BNi6Si2 [P31m, no. 157], neutral vacant Ni site (VNi) (13-fold site), 27-atom supercell, elemental reference states by r²SCAN+rVV10 -> formation energy 1.11 eV
In2NNi6 [Fm-3m, no. 225] by DFT (LDA) -> density of states within about 0.2 eV of the Fermi level 0.692 states/eV per atom